When GdIr3B2 (space group #191) is calculated with DFT (r2SCAN), the first-neighbor distance r(Ir–B) is 2.19 Å and the shortest Gd–Gd bond length is 2.95 Å.
When Cu2C3N3H3I2 (space group Cmc21) is calculated with DFT (r2SCAN), the first-neighbor distance r(C–H) is 1.08 Å, the first-neighbor distance r(C–N) is 1.32 Å, the first-neighbor distance r(Cu–N) is 2.00 Å and the first-neighbor distance r(Cu–I) is 2.60 Å.
We ran DFT (r2SCAN) on MnPdTiSe4 (space group #8) and found that its first-neighbor distance r(Ti–Se) is 2.42 Å, its first-neighbor distance r(Mn–Se) is 2.56 Å and its first-neighbor distance r(Pd–Se) is 2.57 Å.
When Na3TcBr8 (space group #21) is calculated with r2SCAN+rVV10, the first-neighbor distance r(Tc–Br) is 2.51 Å and the first-neighbor distance r(Na–Br) is 2.81 Å.
When Ca5Ga2Sn5 (space group #12) is calculated with DFT (r2SCAN), the first-neighbor distance r(Ga–Sn) is 2.73 Å, the shortest Sn–Sn bond length is 3.11 Å, the first-neighbor distance r(Ca–Ga) is 3.13 Å and the first-neighbor distance r(Ca–Sn) is 3.22 Å.
When CaSc2ZrO6 (space group #146) is calculated with DFT (r2SCAN), the first-neighbor distance r(Sc–O) is 2.04 Å, the first-neighbor distance r(Zr–O) is 2.08 Å and the first-neighbor distance r(Ca–O) is 2.28 Å.
We ran r2SCAN+rVV10 on AgBiAuSe3 (space group #11) and found that its first-neighbor distance r(Au–Se) is 2.50 Å, its first-neighbor distance r(Ag–Se) is 2.62 Å and its first-neighbor distance r(Bi–Se) is 2.76 Å.
When RaNpO3 (space group #74) is calculated with DFT (r2SCAN), the first-neighbor distance r(Np–O) is 2.25 Å and the first-neighbor distance r(Ra–O) is 2.83 Å.